When a sheet of CuI (space group P3m1) (1 layer) is calculated with PBE+D3(BJ), the m_e* is 0.35 m₀.
We ran LDA on CoSiTi (space group Pnma) and found that its DOS near E_F (about ±0.4 eV) is 0.770 states/eV per atom.